formula; space group; system; theory; remark; result
TaC(100)-supported Bi_3 cluster (bare support); -; lowest-energy non-flat-lying structure; r2SCAN+rVV10; -; "shortest Bi-Bi bond length in the cluster 2.90 angstrom; shortest adsorbate–C(surface) distance 2.90 angstrom; net atomic charge summed over the cluster, Bader method -0.40 e; μ_spin(cluster), Hirshfeld 0.8 μB; metal–support adhesion energy of the whole cluster, with the free cluster held in its adsorbed shape (positive if bound) 2.45 eV"
Rh(acac)* → Rh(CH₃C(O)CHC(CH₂)O)* + H* on Rh(100); -; acac: acetylacetonate; harmonic transition-state theory on RPBE//rev-vdW-DF2; -; "log₁₀ of the forward rate constant k_f (s⁻¹) at 200 °C 10.3; log₁₀ of the forward rate constant k_f (s⁻¹) at 300 °C 10.8; log₁₀ of the forward rate constant k_f (s⁻¹) at 400 °C 11.1; log10 of the reverse rate coefficient in s⁻¹ per surface site at 300 °C, for unit coverages of the reacting species 7.8"
IrSi; Pnma; free-standing 0.83 nm thick (101) film, 12 atomic layers, both faces Ir-terminated and cut 0.21 Å above the next Si layer, 300 K, current along [010], by projection on atomic spheres; r2SCAN meta-GGA; "magnetic here, unlike the bulk, perhaps spuriously; functionals differ widely on its moments"; "relative contribution of atomic layer 7 from the top (iridium) to the ballistic conductance 25.9 %; relative contribution of atomic layer 8 from the top (silicon) to the ballistic conductance 1.4 %; relative contribution of atomic layer 9 from the top (silicon) to the ballistic conductance 1.0 %; relative contribution of atomic layer 10 from the top (silicon) to the ballistic conductance 1.8 %; relative contribution of atomic layer 11 from the top (silicon) to the ballistic conductance 2.1 %; relative contribution of atomic layer 12 from the top (iridium) to the ballistic conductance 17.8 %"
diamond (Fd-3m) with Si on 1.56% of the C sites (2.8×10²¹ cm⁻³); -; periodic array of neutral dopants, at the undoped r2SCAN lattice, no spin-orbit coupling; LAK on r2SCAN geometries; not checked against measurements; "doping-induced shift of the lowest level of the split conduction band edge -0.110 eV; spectral weight carried by the lowest level arising from the conduction-band-edge splitting 52 %; shift of the second-lowest split CBM level upon doping 0.028 eV; unfolded spectral weight of the second-lowest component of the split conduction band minimum 45 %"
4H-SiC; #186; As–Mg complex (As_Si–Mg_Si), 4H polytype, charge -1, C1 symmetry, local vibrational mode: the highest of 5, mostly of atoms other than the defect's Mg; r2SCAN meta-GGA; "the structure may be metastable in r2SCAN; may lie within the host's longitudinal optical band"; harmonic vibrational wavenumber 971 1/cm
a single Ir adatom at a B step (with a triangular microfacet) of fcc Co(111); -; -; r2SCAN+rVV10; "this method missed its lab check on barriers; the adatom is metastable, as it's lower once it enters or rearranges the surface"; "activation energy for adatom hopping on the upper terrace 0.049 eV; activation energy for adatom hopping along the foot of the step 0.397 eV; barrier for adatom descent by rolling over the step edge, from the upper-edge site 1.241 eV; saddle-point energy for hopping down the step relative to the terrace-diffusion saddle point 1.099 eV; interlayer diffusion barrier by the exchange (push-out) mechanism, from the upper step edge 0.025 eV; ESB for descent by exchange (descent transition state relative to terrace transition state) -0.116 eV"
beta-Si₃N₄; -; C–Ge complex (C_Si–Ge_Si), spin-polarized, total moment 1 μB at charge state +1 and 0 μB at charge state 0, not the lowest-energy structure but a metastable one at charge state 0; HISS; such values missed their lab check; "E_em^vert (e⁻ capture, initial q = +1) 3.85 eV; vertical photoionization energy for hole emission from charge state +1 2.77 eV"
HCOOH* dissociation to CHOH* + O* on PF₃/Mo(110) with 3.6 PF₃ species/nm²; -; periodic surface cell of 1.12 square nanometres; harmonic transition-state theory on r2SCAN+rVV10//rev-vdW-DF2; "the same calculation in rev-vdW-DF2 missed its lab check on clean surfaces' barriers; any barrier to entering the layer is left out"; log10 of the probability of reaction per impinging gas molecule at 300 °C, provided the layer does not block it 0.0
amorphous In-Ga-Zn oxide (In:Ga:Zn = 1:1:2); -; "Zn atom (bonded to 5 O; 3.27 Å from the defect) at an O vacancy with one H 3.1 Å away (charge -1; as H on metal; the missing O was bonded to 2 Ga and 1 Zn; the metals nearest to the vacant site are In at 1.8 Å, Zn at 2.1 Å, Ga at 2.7 Å, In at 3.0 Å and Ga at 3.1 Å)"; r2SCAN meta-GGA; "not checked against measurements; a learned potential made the glass; it may ionize in a larger cell; metals trap two of the electrons, and in HSE06 such forms are almost never as stable as charge +1; without the cell's charged background, about 0.2 eV higher per unit of positive charge; with the core hole its sign may differ"; "initial-state contribution to the Zn 1s binding energy shift from the average over Zn atoms in the defect-free film -0.12 eV; initial-state Zn 1s core-level binding energy shift relative to the same atom in the defect-free structure 0.11 eV"
HfN; #225; one Ar atom captured by the Hf monovacancy; r2SCAN meta-GGA; "not checked against measurements; the small cell strains the interstitial, raising its energy"; "log10 of the vacancy concentration per host atom required to trap 50% of the Ar at 100 °C -107.5; log10 of the vacancy concentration per host atom required to trap 50% of the Ar at 400 °C -59.4; log10 of the vacancy concentration per host atom required to trap 50% of the Ar at 800 °C -37.1"
clean Pt(111); -; Cl atom (bonded to 3 Pt of the surface) of the adsorbed product of the step WCl5 → WCl4* + Cl*, surface coverage 0.94 nm⁻²; RPBE ΔSCF on r2SCAN+rVV10 geometries; "not checked against measurements; the program warned about the relaxation's electronic state; the product may have lower forms"; Cl 2p3/2 binding energy shift relative to Cl bonded to H in gas-phase HCl (work function of the adsorbate-free surface added) -3.36 eV
TS of the protolysis SiBrI₃(g) + HI(g) → SiI₄(g) + HBr(g); -; reaction path with spin multiplicity 1; ωB97X-D3(BJ); -; "r(Si–Br) for the bond being broken 2.48 angstrom; Mayer bond order (MBO) of the Si–Br bond being broken 0.69; r(H–I) for the bond being broken 2.07 angstrom; Mayer bond order (MBO) of the H–I bond being broken 0.31; d(Si–I) of the forming bond 2.73 angstrom; Mayer bond order (MBO) of the Si–I bond being formed 0.72"
w-AlN; -; Ge–Y complex (Ge_Al–Y_Al), charge 0, spin 1/2, about C1 symmetry, nucleus: Al with 4 N at 1.83 to 1.91 Å, 3.19 Å from the atom with the most spin; HSE06 hybrid DFT; "this charge is never the stable one; the isotropic part lacks core polarization"; "smallest-magnitude principal component of A(²⁷Al) 9.08 MHz; aluminum-27 A-tensor principal value ranked second by magnitude 9.67 MHz; largest-magnitude principal component of A(²⁷Al) 13.5 MHz"
amorphous oxide of In and Ga in the atomic ratio 1:5; -; "O atom (bonded to 3 Ga; 2.93 Å from the defect) at an O vacancy holding two H (charge +2; as one H on metal and a hydroxyl; the missing O was bonded to 1 In and 2 Ga; nearest metals Ga at 1.8 Å, Ga at 1.9 Å, In at 2.5 Å, Ga at 3.2 Å and Ga at 3.6 Å)"; r2SCAN meta-GGA; "such values missed their lab check; a learned potential made the glass"; "¹⁷O quadrupole coupling constant (C_Q) 5.91 MHz; quadrupole asymmetry parameter η 0.22"
MoC; #187; interstitial Ag atom (Agᵢ); PBEsol on r2SCAN geometries; "not checked against measurements; it pushes an atom of C off its site"; dissolution energy of Ag, referenced to bulk Ag 11.19 eV
amorphous InGaZnO4 with 6.9 OH per nm²; -; band of the bend of OH bonded to two Zn (one mode per cell) at the reacting site before the step O-H* + MoO2Cl2 → O-MoO2Cl* + HCl, 1.2 nm² cell; r2SCAN+rVV10; "not checked against measurements; one small patch, and a learned potential made the glass"; IR intensity per cell from the dynamic dipole normal to the surface 1.8 km/mol
amorphous oxide of In and Ga in the atomic ratio 1:1; -; O atom (neighbours Ga at 1.81 Å (which has 4 O), In at 2.07 Å (6 O), In at 2.17 Å (5 O)), melt-quench model no. 5, without defects; r2SCAN ΔSCF; "not checked against measurements; a learned potential made the glass"; O 1s binding energy relative to the average for oxygen in the defect-free film -0.28 eV
hexagonal GaN; -; As–Mn complex (As_N–Mn_Ga), charge -1, spin 5/2, about C3v symmetry, nucleus: Ga with 4 N at 1.96 to 1.98 Å, 5.66 Å from the atom with the most spin; HSE06 hybrid DFT; the isotropic part lacks core polarization; "gallium-69 contact hyperfine constant -1.99 MHz; axial hyperfine coupling constant b of ⁶⁹Ga (with A∥ = a + 2b) 0.20 MHz"
HfZrO₄; #7; Al–H complex (Al_Zr–Hᵢ), spin-polarized, total moment 1 μB at charge state -1 and 0 μB at charge state -2, not the lowest-energy structure but a metastable one at charge state -2; r2SCAN meta-GGA; "one charge is never the lowest (negative U); one charge would lose its carrier to a band; the host also self-traps holes; such values missed their lab check"; full width at half maximum of the emission band at 0 K for hole capture at charge -2 0.48 eV
monoclinic ZrO2; P21/c; Al on Zr's site next to Hf on Zr's site, charge 0, spin 1/2, about C1 symmetry, nucleus: O with 3 Zr at 2.05 to 2.20 Å, 2.76 Å from the atom with the most spin; HSE06 hybrid DFT; a lower, rearranged state exists; "isotropic ¹⁷O HFCC -8.38 MHz; anisotropic ¹⁷O hyperfine coupling constant b (A∥ = a + 2b) -6.70 MHz; N↑ − N↓ in the atom's Voronoi cell 0.037 electrons; PAW-sphere s spin population of the atom 0.001 electrons; p contribution to the site's PAW-sphere spin magnetisation 0.034 electrons"
surface obtained by adding 3.5 O atoms per nm² to bare W(110); -; recoil ejection of W from the surface, out-of-plane outward kick to W, recoil energy 12.17 eV, surface bonds 10 W-W and 1 W-O, 1.15 Å below the highest atom, 0.85 nm² cell, T 0 K, one MD run; r2SCAN molecular dynamics; -; "maximum restoring force on the W atom 4.10 eV/Å; outward normal displacement of W at peak force 0.54 angstrom; outgoing angle θ_out measured from the normal as the W gets clear of the surface 35 deg; E_∥ of W as it clears the surface 0.20 eV; total kinetic energy of the slab atoms at the moment the W comes clear 0.94 eV; greatest atomic displacement in the substrate at the instant the recoiling W escapes 0.27 angstrom"
AsH₃ on C-type (bixbyite) In₂O₃(111) after fluorination to 3.4 bridging F per square nanometre; -; intact molecule, surface coverage 0.56 nm^-2; r2SCAN+rVV10; -; "energy cost of deforming the surface to its adsorbed geometry 0.09 eV; E_def(adsorbate) 0.07 eV; interaction energy of the deformed adsorbate and surface -0.89 eV; nonlocal dispersion component of E_ads -0.20 eV; adsorption ΔZPE 0.07 eV; harmonic wavenumber of the highest-frequency adsorbate mode 2289 1/cm"
a-InGaZnO (In:Ga:Zn = 5:1:6); -; "O atom (bonded to 1 In, 1 Ga and 2 Zn; 2.79 Å from the defect) at an O vacancy with one H 2.6 Å away (charge -1; as H on metal; the missing O was bonded to 2 In and 2 Zn; the metals nearest to the vacant site are In at 1.6 Å, In at 1.9 Å, Zn at 2.6 Å, Zn at 2.7 Å and Zn at 2.9 Å)"; r2SCAN meta-GGA; "such values missed their lab check; a learned potential made the glass; it may ionize in a larger cell; metals trap two of the electrons, and in HSE06 such forms are almost never as stable as charge +1"; "¹⁷O quadrupole coupling constant (C_Q) -1.90 MHz; quadrupole asymmetry parameter η 0.56"
amorphous oxide of In and Zn in the atomic ratio 1:5; -; "O atom (bonded to 4 Zn; 3.54 Å from the defect) at an O vacancy holding one H (charge +1; as H on metal; the missing O was bonded to 1 In and 3 Zn; nearest metals Zn at 2.1 Å, Zn at 2.2 Å, Zn at 2.4 Å, In at 2.4 Å and Zn at 3.1 Å)"; r2SCAN meta-GGA; "such values missed their lab check; a learned potential made the glass; the sign means little, as η is near 1"; "¹⁷O quadrupole coupling constant (C_Q) 2.01 MHz; quadrupole asymmetry parameter η 0.97"